| Compound | Space group | Theory | Result |
|---|---|---|---|
| CoAm₂(SO₄)₂(TeO₃)₂ | P-1 | r2SCAN+U | distance to the convex hull 0.0 meV/atom; density 5.97 g/cc; SOC-corrected formation energy -1.983 eV per atom |
| Sr₃Pd₄Al₄ | Immm | r2SCAN meta-GGA | density of states at the Fermi level 0.37 per eV per atom |